amorphous Al2O3 with 7.2 F per nm², reaction Al* + 3 F* + HBr(g) → Al vacancy + AlF2Br(g) + HF(g) at a top Al atom (originally bonded to 2 O and 2 F), 1.11 nm² cell; HSE06-D3(BJ)//r²SCAN+rVV10 (remark: r2SCAN+rVV10 missed its lab check on which materials etch; one patch of a glass that a learned potential made; the surface is metastable, as it has a lower form); overall reaction energy per atom removed: 3.35 eV
bulk HfF4 (space group C2/c), etch reaction HfF4(s) + 2 CH3SH(g) → HfF2(SCH3)2(g) + 2 HF(g); ωB97M-V//r²SCAN+rVV10 (remark: only r2SCAN+rVV10 has a lab check's verdict); overall reaction energy per atom removed: 4.65 eV
(0001) facet of LaF₃, reaction La* + 3 F* + CH3OH(g) → La vacancy + LaF2(OCH3)(g) + HF(g) at a top La atom (originally bonded to 9 F), 1.33 nm² cell; RPBE//r²SCAN+rVV10 (remark: r2SCAN+rVV10 missed its lab check on which materials etch); overall reaction energy per atom removed: 3.70 eV
bare β-Ga2O3(010), reaction Ga* + 3 HCl(g) + 2 NH3(g) → Ga vacancy holding 3 H + GaCl3(NH3)2(g) at a top Ga atom (originally bonded to 3 O), 1.37 nm² cell; rev-vdW-DF2//r²SCAN+rVV10 (remark: not checked against measurements; the surface is metastable, as it has a lower form); overall reaction energy per atom removed: -5.64 eV
m-HfO₂(1̄11) chlorinated to 9.2 Cl per nm², reaction Hf* + 4 Cl* + 3 CH4(g) → Hf vacancy + HfCl(CH3)3(g) + 3 HCl(g) at a top Hf atom (originally bonded to 4 O and 3 Cl), 1.31 nm² cell; rev-vdW-DF2//r²SCAN+rVV10 (remark: r2SCAN+rVV10 missed its lab check on which materials etch; includes the strain of a crowded layer; may include a rearrangement of the surface); overall reaction energy per atom removed: 7.22 eV
(100) facet of HfF₄, reaction Hf* + 4 F* + 4 SiH4(g) → Hf vacancy + HfH4(g) + 4 SiH3F(g) at a top Hf atom (originally bonded to 6 F), 1.52 nm² cell; ωB97M-V//r²SCAN+rVV10 (remark: r2SCAN+rVV10 missed its lab check on which materials etch); overall reaction energy per atom removed: 8.28 eV
(011̄2) surface of α-AlF₃ at its pentacoordinate site, reaction Al* + 3 F* + C2H6(g) → Al vacancy + AlF2(C2H5)(g) + HF(g) at a top Al atom (originally bonded to 5 F), 1.92 nm² cell; ωB97M-V//r²SCAN+rVV10 (remark: r2SCAN+rVV10 missed its lab check on which materials etch); overall reaction energy per atom removed: 7.26 eV
LiF (bulk) (space group Fm-3m), etch reaction LiF(s) + C2H6(g) → Li(C2H5)(g) + HF(g); rev-vdW-DF2//r²SCAN+rVV10 (remark: only r2SCAN+rVV10 has a lab check's verdict); overall reaction energy per atom removed: 5.53 eV
amorphous ZrF4, reaction Zr* + 4 F* + 3 CH4(g) → Zr vacancy + ZrF(CH3)3(g) + 3 HF(g) at a top Zr atom (originally bonded to 6 F), 1.39 nm² cell; rev-vdW-DF2//r²SCAN+rVV10 (remark: r2SCAN+rVV10 missed its lab check on which materials etch; one site of one small amorphous model); overall reaction energy per atom removed: 9.68 eV
(101̄4) facet of MgCl₂, reaction Mg* + 2 Cl* + CH3CN(g) → Mg vacancy + MgCl2(CH3CN)(g) at a top Mg atom (originally bonded to 5 Cl), 1.56 nm² cell; RPBE//r²SCAN+rVV10 (remark: not checked against measurements); overall reaction energy per atom removed: 1.10 eV
ZnF₂ (bulk) (space group P42/mnm), etch reaction ZnF2(s) + HI(g) → ZnFI(g) + HF(g); ωB97M-V//r²SCAN+rVV10 (remark: only r2SCAN+rVV10 has a lab check's verdict); overall reaction energy per atom removed: 1.76 eV
fluorinated (1̄11) facet of m-ZrO₂ carrying 18.0 F per square nanometre, reaction Zr* + 4 F* + 2 H2(g) → Zr vacancy + ZrH2F2(g) + 2 HF(g) at a top Zr atom (originally bonded to already come out onto the surface, 6.4 Å from its site, and has 6 F), in a rebuilt form of the surface, 1.33 nm² cell; rev-vdW-DF2//r²SCAN+rVV10 (remark: r2SCAN+rVV10 missed its lab check on which materials etch; the surface has many rebuilt forms, and lower ones may exist; the surface is metastable, as it has a lower form); overall reaction energy per atom removed: 6.56 eV
CuCl₂ (bulk) (space group C2/m), etch reaction CuCl2(s) + 2 N2H4(g) → CuCl2(N2H4)2(g); r²SCAN+rVV10; overall reaction energy per atom removed: -0.70 eV
GaF₃(011̄2), fivefold site, reaction Ga* + 3 F* + 2 CH4(g) → Ga vacancy + GaF(CH3)2(g) + 2 HF(g) at a top Ga atom (originally bonded to 5 F), 2.01 nm² cell; HSE06-D3(BJ)//r²SCAN+rVV10 (remark: r2SCAN+rVV10 missed its lab check on which materials etch); overall reaction energy per atom removed: 5.65 eV
ScF₃(100), fivefold site, reaction Sc* + 3 F* + 3 H(Me2amd)(g) → Sc vacancy + Sc(Me2amd)3(g) + 3 HF(g) (Me2amd = N,N'-dimethylacetamidinate) at a top Sc atom (originally bonded to 5 F), 1.62 nm² cell; ωB97M-V//r²SCAN+rVV10 (remark: r2SCAN+rVV10 missed its lab check on which materials etch; the vacancy's form may be peculiar to r2SCAN+rVV10); overall reaction energy per atom removed: 6.43 eV
(100) facet of δ-ZnCl₂, reaction Zn* + 2 Cl* + 2 CH3CN(g) → Zn vacancy + ZnCl2(CH3CN)2(g) at a top Zn atom (originally bonded to 4 Cl), 1.82 nm² cell; RPBE//r²SCAN+rVV10 (remark: not checked against measurements); overall reaction energy per atom removed: 0.61 eV